First-principles data

Formula  Method  Remark  Segregation energy from the same defect in bulk NiAl (negative if bound) [eV]
diffusion of the interstitial N along the Σ5 (310)[001] symmetric tilt grain boundary in CsCl-type NiAl  RPBE  not checked against measurements  -1.25